DFT results

## sinoite (Si₂N₂O), N_O-N_O pair, charge +1, spin 1/2, about Cs symmetry, nucleus: Si with 4 N at 1.69 to 1.84 Å, 2.7 Å from the atom with the most spin, mean of 2 alike
r²SCAN on HSE06 geometries results
site spin magnetisation (Voronoi-cell integration): 0.007 electrons

## ferroelectric orthorhombic HfO₂, La_Hf, charge +2, spin 3/2, about C1 symmetry, nucleus: La with 8 O at 2.28 to 2.95 Å, part of the defect, 4.67 Å from the atom with the most spin
DD-PBE0 on HSE06 geometries results
remark: a lower, rearranged state exists; the ground state is unsure; the defect's images may have set the spin's place; the electron may be partly the host's own
site spin magnetisation (Voronoi-cell integration): 0.044 electrons